Calculated properties

PBE run on AlB2-type MnB2 in P6/mmm, neutral B_i, 24-atom simulation cell finished: largest shift of a host atom = 0.404 Å